Computed values

Within DFT (LDA), CuNiV in Imm2, orthorhombic (-3% uniaxial deformation along [001]) is found to have a ⟨vF⟩ of 3.788 10⁵ m/s, a strain energy per atom of 10.13 meV per atom and a uniaxial stress (tension positive) of -10.36 GPa.

Within DFT (PBE), Al2NP in P3m1, trigonal ((0001)-plane biaxial strain: +0.75%) is found to have an atomic volume of 15 Å³ per atom.

NiCoRu in C2/m, monoclinic was studied in DFT (r2SCAN), where its D(E) averaged from about 0.2 eV below to about 0.2 eV above EF equals 1.149 states/eV per atom, its spin polarisation near the Fermi level equals -26.54 % and its highest spin magnetic moment among all atomic sites equals 1.936 Bohr magnetons.

Within DFT (PBE), PbCo2V in Fm-3m, cubic is found to have a D(E) averaged from about 0.2 eV below to about 0.2 eV above EF of 1.001 states/eV per atom, a ⟨vF⟩ of 1.451 10⁵ m/s, a spin polarisation near the Fermi level of 88.21 % and a highest spin magnetic moment among all atomic sites of 1.025 Bohr magnetons.

Within DFT (PBEsol), ZrLi in P4/nmm (remark: doubtful: it relaxed to a cell whose proportions differ from the given one's by over 8%) is found to have a computed energy band gap of 0.0 eV.

HfCO4 in Cc was studied in DFT (PBE), where its mean Hf-site bond distance (CN = 5) equals 2.041 angstrom.

CaSnZnO3 in P4mm (at 2 GPa) was studied in DFT (LDA) (remark: doubtful: the gap is so narrow that the bands may be crossed or inverted), where its computed energy band gap equals 0.1 eV.

Co12Hf2P7 in P-6, hexagonal was studied in SevenNet-0 (machine-learned potential) (remark: without LO-TO splitting), where its highest phonon wavenumber at q = 0 (without LO–TO splitting) equals 402 cm⁻¹.